At the rev-vdW-DF2 level, In$_5$N$_2$P$_2$As in R3m (+2.4% biaxial strain in the (0001) plane) shows a theoretical band gap E$_g$ of 0.00 eV.
At the HSE level, ScInSSe in R3m shows a theoretical band gap E$_g$ of 0.49 eV.
At the HSE level, Cu$_2$MgO$_4$ in I4$_1$/amd shows a theoretical band gap E$_g$ of 2.47 eV.
According to GGA-PBEsol, HfZrCS in R3m has a theoretical band gap E$_g$ of 0.00 eV.
According to HSE, ordered In$_{0.4}$Ga$_{0.6}$As in I$\bar{4}$m2 (on the lattice of In2Ga3Sb5) has a theoretical band gap E$_g$ of 0.00 eV. Measurements on In0.4Ga0.6As (alloy, F-43m) find a band gap of 0.9 eV (polycrystal, direct, n-type, extrapolated to 0 K, optical absorption).
At the sX-LDA level, CdNiC2O6 in R-3 (-2% biaxial strain in the (0001) plane) shows a theoretical band gap E$_g$ of 5.40 eV.
At the HISS level, Ag$_2$In in Cmcm (-1.5% biaxial strain in the (001) plane) shows a theoretical band gap E$_g$ of 0.00 eV.
At the HSE12 level, LaYO$_2$H$_2$ in P$\bar{4}$m2 (1 + 1 superlattice) shows a theoretical band gap E$_g$ of 4.71 eV.
At the B3LYP level, LuGe$_2$TaO$_8$ in I$\bar{4}$ shows a theoretical band gap E$_g$ of 5.39 eV.
At the r²SCAN level, Sc4Al3Ga in Cm shows a theoretical band gap E$_g$ of 0.00 eV.
At the HSE level, δ′-NbN (+1.5% uniaxial strain along [1-100], other dimensions held) shows a theoretical band gap E$_g$ of 0.00 eV. In experiments on unstrained NbN (phase not stated), the band gap is 0 eV (a metal, no gap).
According to AM05, FeSnSi in I4/mmm has a theoretical band gap E$_g$ of 0.00 eV.